With CCSD(T)//PBE0-D3(BJ), we obtain for the gas-phase reaction P(OEt)3 → PH(OEt)2 + MeCHO (remark: not checked against measurements) an activation enthalpy at 298 K (one step) of 265.7 kJ/mol.
Calculations on the gas-phase protolysis SiHCl3 + H2O2 → SiHCl2OOH + HCl with r2SCAN-D4//ωB97X-D3(BJ) (remark: the same calculation in ωB97M-V missed its lab check on activation energies) yield an activation enthalpy at 298 K (from separated reactants, singlet path) of 64.2 kJ/mol.
Calculations on the gas-phase reaction of RhCl(CO) with CH3CH2I giving the oxidative-addition product Rh(C2H5)ClI(CO) with ωB97M-V//ωB97X-D3(BJ) (remark: this method missed its lab check on activation energies; backside and radical paths weren't searched) yield an activation enthalpy at 298 K (from separated reactants, singlet path) of -20.0 kJ/mol.
Calculations on the gas-phase reaction GaMe2(OEt) → GaHMe2 + MeCHO with CCSD(T)//PBE0-D3(BJ) (remark: not checked against measurements; the saddle lies below the separated products) yield an activation enthalpy at 298 K (one step) of 133.5 kJ/mol.
With r2SCAN+rVV10//PBE0-D3(BJ), we obtain for the gas-phase reaction AlH2Cp → AlH + CpH (remark: the same calculation in ωB97M-V missed its lab check on main-group barriers; the saddle lies below the separated products; a bond opens before this saddle, over an unknown barrier) an activation enthalpy at 298 K (one step) of 196.2 kJ/mol.
Calculations on the gas-phase reaction TaF4(NiPr2) → TaF4(NHiPr) + propene with PBE0-D3(BJ) (remark: not checked against measurements) yield an activation enthalpy at 298 K (one step) of 240.5 kJ/mol and an activation entropy at 298 K and 1 bar (one step) of 15 J/(mol K).
Calculations on the gas-phase reaction Se(NMe2)2 → SeH(NMe2) + MeN=CH2 with ωB97M-V//PBE0-D3(BJ) (remark: not checked against measurements) yield an activation enthalpy at 298 K (one step) of 214.3 kJ/mol, a Gibbs energy of activation at 298 K and 1 bar (one step) of 210 kJ/mol, a Gibbs energy of activation at 500 K and 1 bar (one step) of 208 kJ/mol and a Gibbs energy of activation at 700 K and 1 bar (one step) of 205 kJ/mol.
Calculations on the protolytic elimination of HF from IrF6 + N2H4 to form Ir(NH2NH)F5 in the gas phase with r2SCAN-D4//ωB97X-D3(BJ) (remark: the same calculation in ωB97M-V missed its lab check on activation energies; strong spin-orbit coupling is left out) yield an activation enthalpy at 298 K (from separated reactants, quartet path) of -7.5 kJ/mol.
With CCSD(T)//PBE0-D3(BJ), we obtain for the gas-phase reaction TaH(OEt)4 → Ta(OEt)3 + EtOH (remark: not checked against measurements; the saddle lies below the separated products) an activation enthalpy at 298 K (one step) of 226.8 kJ/mol.
Calculations on the gas-phase insertion TiCpCl3 + SiCl2 → Ti(SiCl3)CpCl2 with ωB97M-V//ωB97X-D3(BJ) (remark: this method missed its lab check on activation energies) yield an activation enthalpy at 298 K (from separated reactants, singlet path) of -12.7 kJ/mol.
With r2SCAN-D4//ωB97X-D3(BJ), we obtain for the homogeneous gas reaction in which SiBr4 and Zn(C2H5)2 swap ligands to yield SiBr3CH2CH3 and Zn(C2H5)Br (remark: not checked against measurements) an activation enthalpy at 298 K (from separated reactants, singlet path) of 77.7 kJ/mol.
With CCSD(T)//PBE0-D3(BJ), we obtain for the gas-phase reaction GaH2(nPr) → GaH3 + propene (remark: the same calculation in ωB97M-V missed its lab check) an activation enthalpy at 298 K (one step) of 122.7 kJ/mol.
With r2SCAN-D4//PBE0-D3(BJ), we obtain for the gas-phase reaction CdMe2 + NH3 → CdMe(NH2) + CH4 (remark: not checked against measurements; a structure keeps a stray imaginary mode; the barrier from the reactants' complex may be much higher) an activation enthalpy at 298 K (one step, from separated reactants) of 105.7 kJ/mol.
Calculations on the gas-phase abstraction Al(CH3CH(CH3)O)(CH3)2 + CH3 → Al(CH3CH(CH3)O)(CH2)(CH3) + CH4 with ωB97M-V//ωB97X-D3(BJ) (remark: this method missed its lab check on activation energies) yield an activation enthalpy at 298 K (from separated reactants, doublet path) of 47.3 kJ/mol.
Calculations on the gas-phase reaction Zr(NEtMe)4 → ZrH(NEtMe)3 + MeN=CHMe with PBE0-D3(BJ) (remark: not checked against measurements; the saddle lies below the separated products) yield an activation enthalpy at 298 K (one step) of 158.8 kJ/mol and an activation entropy at 298 K and 1 bar (one step) of -16 J/(mol K).
Calculations on the gas-phase reaction Sn(iPr)4 → SnH(iPr)3 + propene with ωB97M(2)//PBE0-D3(BJ) (remark: not checked against measurements) yield an activation enthalpy at 298 K (one step) of 317.1 kJ/mol.
Calculations on the gas-phase abstraction TiCl4 + SiCl3 → TiCl3 + SiCl4 with CCSD(T)//ωB97X-D3(BJ) (remark: the same calculation in ωB97M-V missed its lab check on activation energies; its basis overbinds saddles with such heavy atoms, so the barrier is probably too low) yield an activation enthalpy at 298 K (from separated reactants, doublet path) of 4.3 kJ/mol.
Calculations on the gas-phase silylation MoOF4 + SiH4 → MoO(SiH3)F3 + HF with CCSD(T)//ωB97X-D3(BJ) (ωB97X-V for some structures) (remark: not checked against measurements; its basis overbinds saddles with such heavy atoms, so the barrier is probably too low) yield an activation enthalpy at 298 K (from separated reactants, singlet path) of 181.4 kJ/mol.
Calculations on the gas-phase reaction BiH2Br → BiH + HBr with ωB97M-V (remark: not checked against measurements; spin-contaminated; the products need a change of spin) yield an activation enthalpy at 298 K (one step) of 133.0 kJ/mol, a Gibbs energy of activation at 298 K and 1 bar (one step) of 131 kJ/mol, a Gibbs energy of activation at 500 K and 1 bar (one step) of 129 kJ/mol, a Gibbs energy of activation at 700 K and 1 bar (one step) of 128 kJ/mol and an activation entropy at 298 K and 1 bar (one step) of 8 J/(mol K).
With ωB97M-V//ωB97X-D3(BJ), we obtain for the gas-phase reaction Mo(MeCp)(CO)(NO) + Si(OH)2(OSiH3)2 → MoH(OSi(OH)(OSiH3)2)(MeCp)(CO)(NO) (second reactant: a molecular model of a geminal silanol; surface modeled: silica) (remark: not checked against measurements) an activation enthalpy at 298 K (from separated reactants, singlet path) of -27.8 kJ/mol.
Calculations on the homogeneous gas reaction in which SiH(CH3)3 and SiH2Cl2 swap ligands to yield SiCl(CH3)3 and SiH3Cl with PBE0-D3(BJ)//ωB97X-D3(BJ) (remark: not checked against measurements) yield an activation enthalpy at 298 K (from separated reactants, singlet path) of 130.5 kJ/mol.
Calculations on the gas-phase reaction SiHCl3 + NH3 → SiCl3(NH2) + H2 with PBE0-D3(BJ) (remark: not checked against measurements; the barrier from the reactants' complex may be much higher) yield an activation enthalpy at 298 K (one step, from separated reactants) of 138.6 kJ/mol and an activation entropy at 298 K and 1 bar (one step, from separated reactants) of -143 J/(mol K).
With ωB97M(2)//PBE0-D3(BJ), we obtain for the gas-phase reaction La(OtBu)3 → La(OH)(OtBu)2 + Me2C=CH2 (remark: not checked against measurements) an activation enthalpy at 298 K (one step) of 273.1 kJ/mol.
Calculations on the gas-phase protolysis RuCp2 + HCl → RuCpCl + CpH with PW6B95-D3(BJ)//ωB97X-D3(BJ) (remark: the same calculation in ωB97M-V missed its lab check on activation energies; the saddle lies below the separated products) yield an activation enthalpy at 298 K (from separated reactants, singlet path) of 147.2 kJ/mol.